Calculated properties

We ran r2SCAN on Ti on the Sc site (Ti_Sc) in ScTaCr4 (space group F-43m, #216) (1 of 4 replaced) and found that its near-Fermi-level density of states (DOS, window half-width ≈ 0.4 eV) is 0.565 states/eV per atom.
When Hf substituting for Zr in Mg2ZrNi9 (space group R-3m) (1 in 4) is calculated with r2SCAN (remark: doubtful), the near-E_F spin polarization is -30.72 %, the total spin moment per cell is 9.997 Bohr magnetons and the maximum local spin moment is 0.339 Bohr magnetons.
When a (001)-oriented film of Y3Ag8 (t_film ≈ 11 Å, surface ∥ parent {210}_cubic, outermost Ag → Li) is calculated with HSE06, the calculated band gap E_g is 0.00 eV.
We ran HSE06 on a neutral vacancy on the Mo sublattice (V_Mo) in NbMo2Pt (space group P42/mmc, #131) (cell size N_atoms = 32) and found that its near-Fermi-level density of states (DOS, window half-width ≈ 0.4 eV) is 0.805 states/eV per atom.
We ran PET-OMAD-S (machine-learned potential) on a neutral Sb-on-Te antisite (site 1 of 2) in Y6Si2SbTe3 (space group P-1) (36-atom cell, from the pure elements) and found that its formation energy is 0.78 eV.
We ran SCAN on the neutral S self-interstitial (S_i) in Cd6S5Se (space group Cm, #8) (vs. pure elements, 24 atoms/cell) (remark: doubtful: it includes the strain energy of another functional's geometry) and found that its formation energy is 1.41 eV.
We ran r2SCAN on Nb on the Si site (Nb_Si) in wadsleyite (magnesium orthosilicate) (1 of 4 replaced) (remark: doubtful: two programs disagree under PBEsol) and found that its maximum local spin moment is 0.713 Bohr magnetons.
We ran HSE06 on Ta substituting for Ba in BaNiO3 (space group P63mc) (1 in 6) and found that its calculated largest spacing between adjacent energy levels near the Fermi level is 3.152 eV, its calculated E_gap (HOMO-LUMO) is 3.152 eV, its total spin moment per cell is 3 Bohr magnetons and its maximum local spin moment is 0.922 Bohr magnetons.